First-principles data

Formula	Space group	Case	Functional	Remark	Result	experiment
Mg2AsSbO6	R-3	-	PBEsol	-	mean high-frequency relative permittivity 5.295; directionally averaged long-wavelength refractive index 2.301; birefringence Δn (n_e − n_o) 0.218	-
Cs2BaZn2Se4	C2/m	-	PBEsol	-	mean high-frequency relative permittivity 5.168; directionally averaged long-wavelength refractive index 2.273	-
HgGa2S2Se2	C2, no. 5	strained +3% in shear between [100] and [010]	PBEsol	doubtful	mean high-frequency relative permittivity 7.949; directionally averaged long-wavelength refractive index 2.820	-
Cd2Zn3S4Se	I-4m2, no. 119	-	PBEsol	doubtful	mean high-frequency relative permittivity 6.592; directionally averaged long-wavelength refractive index 2.568	-
Ag2SrSnCl6	R3	-	PBEsol	-	mean high-frequency relative permittivity 4.082; directionally averaged long-wavelength refractive index 2.020; birefringence Δn (n_e − n_o) -0.038	-
K2AuAs	Cmcm	-	PBEsol	doubtful	mean high-frequency relative permittivity 7.622; directionally averaged long-wavelength refractive index 2.761	-
silver iridium sulfide AgIrS2	P-3m1, no. 164	-	r2SCAN+D3(BJ)-ATM	doubtful	mean high-frequency relative permittivity 14.75; directionally averaged long-wavelength refractive index 3.840	-
lanthanum orthoniobate (LaNbO4)	Cmc21, no. 36	-	r2SCAN	-	mean high-frequency relative permittivity 5.006; directionally averaged long-wavelength refractive index 2.237	LaNbO4 (C2/c): refractive index 2.2 (at 589 nm, greatest principal value)
K2ZnCdSTe2	Cm, no. 8	-	r2SCAN	-	mean high-frequency relative permittivity 5.227; directionally averaged long-wavelength refractive index 2.286	-
SrLa2Te2F4	I4/mmm, no. 139	-	PBEsol	doubtful	mean high-frequency relative permittivity 6.741; directionally averaged long-wavelength refractive index 2.596	-
PbMgSSe	C2/m, no. 12	-	PBEsol	doubtful	mean high-frequency relative permittivity 10.23; mean κ_lat (T = 300 K) 1.493 W/m·K; average lattice thermal conductivity of the isotopically pure crystal at 300 K 1.499 W/m·K; directionally averaged long-wavelength refractive index 3.199	-
Lu2TaNbO8	P2	-	EV93	-	mean high-frequency relative permittivity 4.686; directionally averaged long-wavelength refractive index 2.165	-
strontium lutetium oxide Sr3Lu4O9	R3, no. 146	-	PBEsol	-	mean high-frequency relative permittivity 4.082; directionally averaged long-wavelength refractive index 2.020; birefringence Δn (n_e − n_o) 0.033	-
In4S4TeSe	Imm2, no. 44	-	r2SCAN+D3(BJ)	-	mean high-frequency relative permittivity 4.966; directionally averaged long-wavelength refractive index 2.228	-
Y2BiSbS6	Pm, no. 6	-	PBEsol	doubtful	mean high-frequency relative permittivity 10.64; directionally averaged long-wavelength refractive index 3.262	-
β-thorium chloride	-	-	r2SCAN	-	mean high-frequency relative permittivity 3.556; directionally averaged long-wavelength refractive index 1.886; birefringence Δn (n_e − n_o) -0.094	-
calcium lead sulfide Ca3PbS4	P4/mmm, no. 123	at 8 GPa	r2SCAN	doubtful: two programs disagree under PBEsol	mean high-frequency relative permittivity 7.441; directionally averaged long-wavelength refractive index 2.728	-
BaY2ZnSe5	I4/mcm	on the lattice of BaLa2ZnSe5	PBEsol	doubtful	mean high-frequency relative permittivity 8.520; directionally averaged long-wavelength refractive index 2.919	-
ordered CaAs0.5P3.5	P1, no. 1	-	PBEsol	doubtful	mean high-frequency relative permittivity 9.936; directionally averaged long-wavelength refractive index 3.152	-
CdHgS2	C2	-	PBEsol	doubtful	mean high-frequency relative permittivity 9.584; directionally averaged long-wavelength refractive index 3.096	-
NaSr2InI4Br2	P1	-	r2SCAN	-	mean high-frequency relative permittivity 3.399; directionally averaged long-wavelength refractive index 1.844	-
scandium indium gallium nitride Sc3In3Ga2N8	P2/m, no. 10	-	r2SCAN	-	mean high-frequency relative permittivity 8.457; directionally averaged long-wavelength refractive index 2.908	-
Ag2B2SeS3	P1, no. 1	-	r2SCAN	-	mean high-frequency relative permittivity 5.713; directionally averaged long-wavelength refractive index 2.390	-
BaGa2O4	P21	on the lattice of SrGa2O4	r2SCAN+D4	-	mean high-frequency relative permittivity 3.312; directionally averaged long-wavelength refractive index 1.820	-